DFT results

Calculations on a Zn atom (bonded to 4 O at 1.94 to 2.05 Å) in amorphous In-Zn oxide (In:Zn = 1:2) (defect-free, quenched sample 4) with HSE06 on r2SCAN geometries (remark: such values missed their lab check; a learned potential made the glass) yield a quadrupole coupling C_Q of ⁶⁷Zn of 13.4 MHz.

Calculations on a Zn atom (bonded to 4 O; 3.90 Å from the defect) at an O vacancy holding one H (charge +1; as H on metal; the missing O was bonded to 2 In and 1 Zn; nearest metals Zn at 2.0 Å, In at 2.1 Å, In at 2.5 Å, Zn at 2.8 Å and Zn at 3.2 Å) in amorphous oxide of In and Zn in the atomic ratio 1:5 with HSE06 on r2SCAN geometries (remark: such values missed their lab check; a learned potential made the glass) yield a quadrupole coupling C_Q of ⁶⁷Zn of -12.4 MHz.

With LAK on r2SCAN geometries, we obtain for a Zn atom (bonded to 4 O; 2.93 Å from the defect) at an O vacancy (charge +2; the missing O was bonded to 2 In and 2 Zn; nearest metals Zn at 2.3 Å, Zn at 2.4 Å, In at 2.5 Å, In at 2.6 Å and Zn at 2.9 Å) in amorphous In-Zn oxide (In:Zn = 1:3) (remark: such values missed their lab check; a learned potential made the glass; the sign means little, as η is near 1) a quadrupole coupling C_Q of ⁶⁷Zn of -19.7 MHz.

Calculations on a Zn atom (bonded to 4 O; 3.61 Å from the defect) at an O vacancy (charge +2; the missing O was bonded to 1 Ga and 3 Zn; nearest metals Zn at 2.3 Å, Zn at 2.4 Å, Zn at 2.7 Å, Ga at 3.0 Å and Ga at 3.5 Å) in amorphous oxide of Ga and Zn in the atomic ratio 1:2 with DFT (r2SCAN) (remark: such values missed their lab check; a learned potential made the glass) yield a quadrupole coupling C_Q of ⁶⁷Zn of 3.2 MHz and a field-gradient asymmetry η of 0.19.

Calculations on a Zn atom (bonded to 4 O; 3.28 Å from the defect) at an O vacancy with one H 4.1 Å away (charge -1; as H on metal; the missing O was bonded to 2 In and 2 Zn; the metals nearest to the vacant site are Zn at 1.6 Å, In at 1.8 Å, In at 2.5 Å, In at 3.1 Å and Zn at 3.3 Å) in amorphous In-Zn oxide (In:Zn = 1:1) with LAK on r2SCAN geometries (remark: such values missed their lab check; a learned potential made the glass; metals trap two of the electrons, and in HSE06 such forms are almost never as stable as charge +1) yield a quadrupole coupling C_Q of ⁶⁷Zn of 32.2 MHz.

Calculations on a Zn atom (bonded to 4 O; 3.70 Å from the defect) at an O vacancy with one H 2.8 Å away (charge -1; as H on metal; the missing O was bonded to 2 Ga and 1 Zn; the metals nearest to the vacant site are Ga at 1.5 Å, Zn at 1.9 Å, Ga at 2.1 Å, Zn at 3.3 Å and Ga at 3.4 Å) in amorphous Ga-Zn oxide (Ga:Zn = 1:1) with HSE06 on r2SCAN geometries (remark: such values missed their lab check; a learned potential made the glass; metals trap two of the electrons) yield a quadrupole coupling C_Q of ⁶⁷Zn of 24.4 MHz.

With HSE06 on r2SCAN geometries, we obtain for a Zn atom (bonded to 4 O; 3.06 Å from the defect) at an O vacancy holding one H (charge +1; as H on metal; the missing O was bonded to 2 In and 1 Ga; nearest metals Ga at 1.7 Å, In at 2.2 Å, In at 2.3 Å, Ga at 3.0 Å and Zn at 3.1 Å) in low-density non-crystalline InGaZnO$_{4}$ (mass density 4.75 g/cm³) (remark: such values missed their lab check; a learned potential made the glass) a quadrupole coupling C_Q of ⁶⁷Zn of 26.9 MHz.

With DFT (r2SCAN), we obtain for a Zn atom (bonded to 4 O; 3.25 Å from the defect) at an O vacancy holding one H (charge +1; as H on metal; the missing O was bonded to 1 In, 1 Ga and 1 Zn; nearest metals Ga at 1.9 Å, In at 2.1 Å, Zn at 2.2 Å, Ga at 3.5 Å and Zn at 3.6 Å) in amorphous indium gallium zinc oxide with an atomic ratio of In:Ga:Zn = 1:4:1 (remark: such values missed their lab check; a learned potential made the glass) a quadrupole coupling C_Q of ⁶⁷Zn of -19.4 MHz and a field-gradient asymmetry η of 0.69.

Calculations on a Zn atom (bonded to 4 O; 3.56 Å from the defect) at an O vacancy (charge 0; the missing O was bonded to 3 In and 1 Zn; nearest metals In at 1.9 Å, Zn at 1.9 Å, In at 2.1 Å, In at 3.2 Å and Zn at 3.5 Å) in amorphous indium gallium zinc oxide with an atomic ratio of In:Ga:Zn = 3:2:1 with DFT (r2SCAN) (remark: such values missed their lab check; a learned potential made the glass; it may ionize in a larger cell) yield a quadrupole coupling C_Q of ⁶⁷Zn of -19.9 MHz and a field-gradient asymmetry η of 0.28.

Calculations on a Zn atom (bonded to 4 O; 3.48 Å from the defect) at interstitial H (charge -1; as H on metal; nearest metals Zn at 1.6 Å, Zn at 1.7 Å, Zn at 3.1 Å, Zn at 3.5 Å and Ga at 3.5 Å) in amorphous Ga-Zn oxide (Ga:Zn = 1:5) with LAK on r2SCAN geometries (remark: such values missed their lab check; a learned potential made the glass; usually not the lowest form at this charge; includes a lasting rearrangement of the glass) yield a quadrupole coupling C_Q of ⁶⁷Zn of 29.2 MHz.

With DFT (r2SCAN), we obtain for a Zn atom (bonded to 4 O at 1.94 to 2.04 Å) (the higher in coupling of 2 such) in amorphous indium gallium zinc oxide with an atomic ratio of In:Ga:Zn = 1:3:6 (defect-free, quenched sample 6) (remark: such values missed their lab check; a learned potential made the glass) a quadrupole coupling C_Q of ⁶⁷Zn of 17.7 MHz and a field-gradient asymmetry η of 0.59.

With DFT (r2SCAN), we obtain for a Zn atom (bonded to 5 O; 2.74 Å from the defect) at interstitial H (charge -1; as a hydroxyl; nearest metals Zn at 2.2 Å, In at 2.4 Å, In at 2.6 Å, Zn at 2.7 Å and Zn at 2.8 Å) in amorphous In-Ga-Zn oxide (In:Ga:Zn = 2:1:3) (remark: such values missed their lab check; a learned potential made the glass; it may ionize in a larger cell; metals trap two of the electrons, and in HSE06 such forms are almost never as stable as charge +1) a quadrupole coupling C_Q of ⁶⁷Zn of 12.6 MHz and a field-gradient asymmetry η of 0.70.

Calculations on a Zn atom (bonded to 4 O; 3.46 Å from the defect) at an O vacancy with one H 3.9 Å away (charge -1; as H on metal; the missing O was bonded to 2 Ga and 1 Zn; the metals nearest to the vacant site are Zn at 1.2 Å, Ga at 1.8 Å, Ga at 2.2 Å, Zn at 3.1 Å and Zn at 3.6 Å) in amorphous In-Ga-Zn oxide (In:Ga:Zn = 1:3:2) with LAK on r2SCAN geometries (remark: such values missed their lab check; a learned potential made the glass; metals trap two of the electrons, and in HSE06 such forms are almost never as stable as charge +1; includes a lasting rearrangement of the glass) yield a quadrupole coupling C_Q of ⁶⁷Zn of -19.5 MHz.

Calculations on a Zn atom (bonded to 3 O; to 4 O without the defect; 1.83 Å from the defect) at an O vacancy (charge 0; the missing O was bonded to 1 In, 1 Ga and 1 Zn; nearest metals Ga at 1.6 Å, Zn at 1.8 Å, In at 2.5 Å, Zn at 3.2 Å and Ga at 3.3 Å) in amorphous In-Ga-Zn oxide (In:Ga:Zn = 1:2:1) with LAK on r2SCAN geometries (remark: such values missed their lab check; a learned potential made the glass; the sign means little, as η is near 1) yield a quadrupole coupling C_Q of ⁶⁷Zn of -16.1 MHz.

Calculations on a Zn atom (bonded to 4 O; to 5 O without the defect; 2.44 Å from the defect) at an O vacancy with one H 3.6 Å away (charge -1; as H on metal; the missing O was bonded to 2 In and 2 Zn; the metals nearest to the vacant site are In at 1.8 Å, In at 2.1 Å, Zn at 2.3 Å, Zn at 2.4 Å and In at 3.5 Å) in amorphous indium gallium zinc oxide with an atomic ratio of In:Ga:Zn = 1:1:4 with DFT (r2SCAN) (remark: such values missed their lab check; a learned potential made the glass; it may ionize in a larger cell; metals trap two of the electrons, and in HSE06 such forms are almost never as stable as charge +1) yield a quadrupole coupling C_Q of ⁶⁷Zn of 37.2 MHz and a field-gradient asymmetry η of 0.41.

Calculations on a Zn atom (bonded to 5 O at 2.00 to 2.24 Å) in amorphous In-Zn oxide (In:Zn = 2:1) (defect-free, quenched sample 4) with DFT (r2SCAN) (remark: such values missed their lab check; a learned potential made the glass) yield a quadrupole coupling C_Q of ⁶⁷Zn of 18.1 MHz and a field-gradient asymmetry η of 0.53.